DFT results

formula  symmetry  case  method  result
Fe2As (diiron arsenide)  No. 59  -  r2SCAN+rVV10  D_calc 7.62 g/cm3; cohesive energy (E_coh) 4.35 eV/atom; total DOS at the Fermi energy 0.493 per eV per atom
CdSrK2Sb2  No. 26  -  r2SCAN+rVV10  D_calc 4.36 g/cm3; formation energy ΔEcp relative to the most competing phases -18 meV/atom; cohesive energy (E_coh) 2.57 eV/atom
ScSiBi4  No. 12  spin-restricted  r2SCAN+rVV10  D_calc 8.55 g/cm3; cohesive energy (E_coh) 3.40 eV/atom; total DOS at the Fermi energy 0.391 per eV per atom
Al6Mn2Cr6ZrY3C6  No. 8  -  DFT (r2SCAN)  D_calc 5.17 g/cm3; formation energy ΔEcp relative to the most competing phases 19 meV/atom; cohesive energy (E_coh) 5.07 eV/atom; total DOS at the Fermi energy 0.38 per eV per atom